Simulation summary

Within PBEsol, CoPtSi [P4/nmm] is found to have a DOS near E_F (about ±0.2 eV) of 0.796 states/eV per atom, a Hill-averaged shear modulus G_H of 66.64 GPa, a VRH Young's modulus of 183.2 GPa, an elastic stiffness constant C11 of 313.1 GPa, an elastic stiffness constant C12 of 187.7 GPa and an elastic stiffness constant C13 of 207.6 GPa.
Within r2SCAN+D3(BJ), CuOCl [Pna21] is found to have a cell parameter a of 10.95 Å, a cell parameter along the b axis of 6.674 Å, a ρ_calc of 3.705 g cm⁻³ and an average nearest-neighbour interatomic distance of 1.930 Å.